Q: What does PBEsol on HSE06 geometries give for F(O)-Mg(Hf) in orthorhombic HfO2 (space group Pca21) (charge 0, spin 1/2, on the O site with 3 Hf at a mean 2.10 Å, about C1 symmetry, nucleus: O with 3 Hf at 2.02 to 2.21 Å, 2.6 Å from the atom with the most spin) (remark: this charge is never the stable one; the electron may be partly the host's own)?
A: The isotropic ¹⁷O hyperfine constant A_iso is -9.14 MHz, the A_dip(¹⁷O) (A∥ = A_iso + 2A_dip) is -16.7 MHz, the ¹⁷O quadrupole coupling constant is 1.73 MHz and the atomic spin population (Voronoi partitioning) is 0.105 electrons.

Q: What does HSE06 ΔSCF on r2SCAN+rVV10 geometries give for a surface Si atom (bonded to 4 N, and to N of the adsorbate; 1.5 Å below the adsorbate-free surface's top heavy atom) beside intact adsorbed pyridine on amorphous Si3N4 with 4.3 F and 4.3 NH per nm² (coverage 0.86 per nm²) (remark: its lab check passed, but had no case like this; one small patch, and a learned potential made the glass; the surface is metastable, as it has a lower form)?
A: The BE(Si 2p3/2) relative to E_vac of the surface prior to adsorption (single-line experimental calibration) is 107.22 eV and the XPS chemical shift of Si 2p3/2 from the substrate component is 0.13 eV.

Task: estimate the r2SCAN+rVV10 result for the reaction Sn-O + H2 → Sn-H + H-O of one molecule with one Sn-O bond in amorphous SnO2 network (transition state at one 2.05 Å bond chosen for its low TS energy, attacked Sn coordinated by 5 O, leaving O by 3 Sn at 102° and 131° to that bond) (remark: a learned potential made the glass; other bonds change too; reducing the cations instead may be far more favourable; the H passes by way of another atom; the attacked bond doesn't fully break).
Answer: net Bader charge of the tin atom under attack 2.48 e, Bader effective charge of the departing O atom -1.27 e, Bader charge of the molecule-derived attacking H -0.24 e and Bader charge of the transferred hydrogen 0.29 e

Q: What does r2SCAN+rVV10 give for vacancy-compensated Be-doped Hf0.5Zr0.5O2 (monoclinic, P21/c) with 3.12% Be on cation sites and 1.56% vacancies on O sites (in-plane cell vectors of the polar phase's (001) plane scaled by -2% biaxial strain, own orientation of lowest energy, one special quasi-random Zr16Hf15BeO63 cell) (remark: not checked against measurements)?
A: The energy relative to the polar orthorhombic Pca2_1 film is -34.2 meV per formula unit.

Q: What does HSE06 hybrid DFT give for Ag on Mg's site in MgO (space group Fm-3m) (charge +2, spin 1/2, about D4h symmetry, nucleus: Mg with 6 O at 2.04 to 2.11 Å, 4.28 Å from the atom with the most spin, mean of 2 alike)?
A: The CQ(²⁵Mg) is 0.49 MHz, the atomic spin population (Voronoi partitioning) is 0.008 electrons, the l = 1 component of the spin population in the atom's PAW sphere is 0.002 electrons and the d-orbital spin population in the atom's PAW sphere is 0.002 electrons.

Task: estimate the binary-encounter-Bethe (BEB) theory on G0W0 levels//ωB97X-D3(BJ) result for gaseous TaHCl3 (name: trichlorohydridotantalum) (remark: not checked against measurements).
Answer: total electron-impact ionization cross section Q_ion(8 eV) 0.0359 Å², total electron-impact ionization cross section Q_ion(10 eV) 0.256 Å², total electron-impact ionization cross section Q_ion(12 eV) 0.464 Å², total electron-impact ionization cross section Q_ion(15 eV) 2.39 Å², total electron-impact ionization cross section Q_ion(20 eV) 6.36 Å² and total electron-impact ionization cross section Q_ion(30 eV) 11.3 Å²

Q: What does r2SCAN ΔSCF on r2SCAN+rVV10 geometries give for a C atom (in C3H7O; bonded to H, O and 2 C) of reacted iPrOH (split into C3H7O (on Ta) and H (on Ta)) on bare Ta(110) surface (0.81 nm⁻² coverage) (remark: other products may be lower)?
A: The BE(C 1s) relative to the Fermi edge with single-line experimental calibration is 286.42 eV.

Q: What does PBEsol on r2SCAN geometries give for Pt migration by the interstitial mechanism in Mo2C (space group Pbcn) (axes a < c < b) (remark: not checked against measurements; a lower, disordered structure isn't counted)?
A: The diffusion barrier along [001] is 0.87 eV, the Em (3D) is 1.85 eV and the formation energy of the highest transition state for Pt migration, referenced to bulk Pt is 6.44 eV.

Task: estimate the RPBE//rev-vdW-DF2 result for the elementary step Si2Cl6* → SiCl2SiCl3* + Cl* on NbSi2(10-12) (Si termination) with CH3 pre-adsorbed at 6.5 per nm² (1.53 nm² of surface per periodic cell) (remark: the surface itself rearranges; the layer rearranges into a higher form than its reference, and a lower one may exist; may include a further rebuilding of the surface; any barrier to entering the layer is left out; no saddle, and the path may rise further).
Answer: apparent activation energy along the proposed path, relative to the reactant in the gas phase 3.40 eV

Q: What does DD-PBE0 on HSE06 geometries give for Ca(Al)-V(O) in alpha-Al2O3 (space group R-3c) (charge 0, spin 1/2, about C1 symmetry, nucleus: O with 4 Al at 1.87 to 2.04 Å, 1.95 Å from the atom with the most spin)?
A: The isotropic ¹⁷O hyperfine constant A_iso is -21.3 MHz, the A_dip(¹⁷O) (A∥ = A_iso + 2A_dip) is -4.43 MHz, the ¹⁷O quadrupole coupling constant is 1.55 MHz and the atomic spin population (Voronoi partitioning) is 0.032 electrons.

Q: What does optB88-vdW on rev-vdW-DF2 geometries give for an ordered monolayer of the thiol C4H10S (R-SH → RS* + ½ H2, R = butyl) on clean titanium (0001) surface (packing density 3.85 molecules/nm², 2 per supercell) (remark: this kind of calculation missed its lab check; r2SCAN+rVV10's magnetism here may be an artefact; such changes were mostly too negative; noisy by about 0.05 eV; without spin, though the layer may be magnetic)?
A: The work function change upon coating is -1.63 eV.

Task: estimate the r2SCAN meta-GGA result for a Ga atom (bonded to 4 O; 2.95 Å from the defect) at an O vacancy with one H 2.2 Å away (charge -1; as H on metal; the missing O was bonded to 2 In and 1 Zn; the metals nearest to the vacant site are In at 1.6 Å, Zn at 1.7 Å, In at 2.4 Å, Ga at 3.3 Å and In at 3.5 Å) in amorphous 3:1:1 indium-gallium-zinc oxide (remark: such values missed their lab check; a learned potential made the glass; it may ionize in a larger cell; metals trap two of the electrons, and in HSE06 such forms are almost never as stable as charge +1).
Answer: nuclear quadrupole coupling constant C_Q of ⁷¹Ga 25.4 MHz and quadrupolar asymmetry parameter ηQ 0.22

Q: What does HSE06 hybrid DFT give for Hf(Al)-V(N) in AlN (net spin moment: 1 μB for charge +3, 0 μB for charge +2) (remark: the pair isn't bound at some charges; such values missed their lab check)?
A: The emission linewidth at 0 K for electron capture by the +3 charge state is 0.48 eV.

Q: What does DFT (PBEsol) give for the band of the O-H stretch of OH bonded to Si (one mode per cell) at the reacting site before the step O-SiMe3* + Sn(NMe2)4 → O-Sn(NMe2)3* + SiMe3(NMe2) (earlier: SiMe3(NMe2) binds at O-H and loses NMe2 as HNMe2) on α-cristobalite SiO2(101) surface with 4.9 single silanol groups per nm² (cell covering 1.6 square nanometres) (remark: not checked against measurements)?
A: The integrated IR absorption intensity per cell, polarised along the surface normal is 30 km/mol.

Q: What does G0W0@ωB97X-D3(BJ)//ωB97X-D3(BJ) give for gaseous GaCl(OEt) (name: chloro(ethoxo)gallium) (remark: not checked against measurements)?
A: The ionization energy of occupied level 7, counted from the highest, degenerate levels grouped is 11.8 eV, the ionization energy of occupied level 8, counted from the highest, degenerate levels grouped is 13.1 eV, the ionization energy of occupied level 9, counted from the highest, degenerate levels grouped is 13.6 eV, the ionization energy of occupied level 10, counted from the highest, degenerate levels grouped is 13.6 eV, the ionization energy of occupied level 11, counted from the highest, degenerate levels grouped is 14.0 eV and the ionization energy of occupied level 12, counted from the highest, degenerate levels grouped is 15.0 eV.

Q: What does r2SCAN meta-GGA give for one bromine atom introduced into the amorphous TiSi structure (in one cell, at the most stable site, with nearby atoms Ti 2.53, Ti 2.56, Ti 2.56, Ti 2.62, Ti 2.70, Ti 2.71, Ti 3.23 Å away) (remark: a most stable site has a host atom moved to another place, and a lower one may have been missed; a learned potential made the glass)?
A: The Bader charge on Br is -0.94 e, the approximate partial volume of Br is 25.4 Å^3 and the max. host atom displacement (Si moves most) is 4.02 Å.

Q: What does r2SCAN with half a core hole give for an O atom (of a hydroxyl; neighbours In at 2.18 Å (which has 6 O), Ga at 2.24 Å (6 O), In at 2.25 Å (6 O); H at 0.979 Å; 0.98 Å from the defect) at interstitial H (charge +1; as a hydroxyl; nearest metals Ga at 2.6 Å, In at 2.7 Å, In at 2.8 Å, In at 2.8 Å and Ga at 3.1 Å) in amorphous In-Ga-O with In:Ga = 2:1 (broadening of 1 eV, energy axis shifted so the ZnO peak matches experiment) (remark: not checked against measurements; a learned potential made the glass)?
A: The peak absorption cross section at the oxygen K edge (1st peak out of 2) is 1.24 Mb and the O K-edge absorption cross section at the 2nd of 2 peaks is 1.19 Mb.

Task: estimate the PBE0-D3(BJ)/SMD//B3LYP-D4 result for the reaction of H3O⁺(aq) with the low-k SiOCH model cluster Si(OH)3-CH3 that hydrolyzes the Si–C bond (no additional explicit waters, 1 M etchant, direct pathway without adduct formation) (remark: this method missed its lab check; with so few waters the separated reactants lie too high, so the etchant seems too reactive).
Answer: Gibbs free energy change from the isolated reactants to the first transition state, which involves hydrogen transfer, at 25 °C 111.5 kJ mol⁻¹, ΔG (separated reactants → intermediate, bond uncleaved, T = 25 °C) 95.5 kJ mol⁻¹, Gibbs energy of the second transition state relative to the separated reactants (Si-O forms and Si-C breaks, 25 °C) 113.8 kJ/mol and Gibbs energy ΔG of the post-reactive complex relative to the reactants at infinite separation (25 °C) -36.1 kJ mol⁻¹

Task: estimate the rev-vdW-DF2//r2SCAN+rVV10 result for the etch step *RuF3 + *F → RuF4(g) (the Ru is an adatom, and takes F from the terrace) on RuAl(110) with 1.0 F per nm² on its terrace (1.00 nm² cell) (remark: not checked against measurements; its electronic state is in doubt; r2SCAN+rVV10's magnetism here may be an artefact; the open-shell product is less sure).
Answer: ΔE_rxn including desorption of the products 5.72 eV, desorption energy of the gaseous reaction product 4.72 eV and desorption energy of the gaseous product from its lowest adsorbed form found 5.17 eV

Q: What does r2SCAN on HSE06 geometries give for a pair made of C-site Cl and Si-site vanadium in 4H-SiC (space group P63mc) (4H polytype, charge +2, spin 1, on the quasi-cubic site of C and the quasi-cubic site of Si, about C3v symmetry, nucleus: V with 4 C at 1.98 to 2.41 Å and 1 Cl at 2.35 Å, part of the defect and with the most spin) (remark: transition-metal guests' couplings missed their lab check; the orbital term is left out, and may be large)?
A: The isotropic ⁵¹V hyperfine coupling constant is -51.9 MHz and the b(⁵¹V) (A∥ = a + 2b) is 36.0 MHz.

Task: estimate the r2SCAN meta-GGA result for an In atom (bonded to 6 O; 3.64 Å from the defect) at interstitial H (charge -1; as a hydroxyl; nearest metals In at 2.5 Å, In at 2.7 Å, In at 2.8 Å, Ga at 2.8 Å and Ga at 2.9 Å) in amorphous 10:1:1 indium-gallium-zinc oxide (remark: not checked against measurements; a learned potential made the glass; it may ionize in a larger cell; metals trap two of the electrons, and in HSE06 such forms are almost never as stable as charge +1; without the cell's charged background, about 0.2 eV higher per unit of positive charge; with the core hole its sign may differ).
Answer: initial-state contribution to the In 1s binding energy shift from the average over In atoms in the defect-free film -0.12 eV and initial-state In 1s core-level binding energy shift relative to the same atom in the defect-free structure 0.22 eV

Q: What does RPBE on rescaled r2SCAN geometries give for a freestanding 1.18 nm thick membrane with (111) surface orientation, made of cubic Mo (space group Im-3m) (13 atomic layers thick, top surface covered by an ordered fluorine overlayer at 5.8 atoms nm⁻², T = 300 K, current ∥ [1-21]) (remark: not checked against measurements)?
A: The ballistic-limit G/W is 6.81 G₀/nm, the area-specific ballistic conductance G_bal/A is 0.443 ×10¹⁵ S/m², the bulk-normalized ballistic conductance per area is 0.366, the σ/σ_bulk (same constant τ) is 0.122 and the ballistic conductance relative to the clean film along the same crystal direction is 0.881.

Task: estimate the r2SCAN meta-GGA result for an O atom (bonded to 4 In; 3.87 Å from the defect) at an O vacancy (charge +2; the missing O was bonded to 2 In, 1 Ga and 1 Zn; nearest metals In at 2.0 Å, Zn at 2.0 Å, In at 2.4 Å, Ga at 2.6 Å and Ga at 3.6 Å) in amorphous In-Ga-Zn oxide (In:Ga:Zn = 2:3:1) (remark: not checked against measurements; a learned potential made the glass; without the cell's charged background, about 0.2 eV higher per unit of positive charge; with the core hole its sign may differ).
Answer: initial-state contribution to the O 1s binding energy shift from the average over O atoms in the defect-free film 0.02 eV and initial-state O 1s core-level binding energy shift relative to the same atom in the defect-free structure -0.20 eV

Q: What does CCSD(T)//ωB97X-D3(BJ) give for the gas-phase dissociative electron attachment e⁻ + TaF5(OH2) → TaF5⁻ + H2O (remark: not checked against measurements)?
A: The thermochemical reaction threshold ΔE(0 K) is -0.25 eV.